Calculations on atomic H adsorbed on Mo(321) precovered with 7.8 H per nm² (1.67 nm² cell) with rev-vdW-DF2 (remark: this method missed its lab check on clean surfaces; the clean surface's cell may differ in width) yield a ΔE_ads relative to the clean surface (positive = weaker adsorption) of 0.07 eV.
With r2SCAN+rVV10//rev-vdW-DF2, we obtain for atomic oxygen on the (111) surface of iridium precovered with 1.2 ethylcyclopentadienyl groups per square nanometer (1.61 nm² cell) (remark: the same calculation in rev-vdW-DF2 missed its lab check on clean surfaces; the clean surface's cell may differ in width) a ΔE_ads relative to the clean surface (positive = weaker adsorption) of 0.03 eV.
Calculations on CH3OH adsorbed on Ru(10-15) in the presence of 1.8 preadsorbed ethylbenzene molecules per nm² (1.69 nm² cell, PhEt: ethylbenzene) with optB88-vdW//rev-vdW-DF2 (remark: the same calculation in rev-vdW-DF2 missed its lab check on clean surfaces; the clean surface's cell may differ in width) yield a ΔE_ads relative to the clean surface (positive = weaker adsorption) of 0.33 eV.
With r2SCAN+rVV10//rev-vdW-DF2, we obtain for HCO adsorbed on Rh(111) with an O precoverage of 7.9 nm⁻² (1.01 nm² cell) (remark: the same calculation in rev-vdW-DF2 missed its lab check on clean surfaces; the layer rearranges into a higher form than its reference, and a lower one may exist; an adsorbed state may be short-lived; the search may have missed a lower arrangement of the layer; the slab's lower magnetic state isn't used) a ΔE_ads relative to the clean surface (positive = weaker adsorption) of 0.97 eV.
Calculations on Ni(CO)4 adsorbed on Al/Ni-terminated NiAl(110) precovered with 3.2 CH3 per nm² (0.94 nm² cell) with RPBE//rev-vdW-DF2 (remark: the same calculation in rev-vdW-DF2 missed its lab check on clean surfaces; it may split as it lands; it binds differently on the clean surface) yield a ΔE_ads relative to the clean surface (positive = weaker adsorption) of -0.83 eV.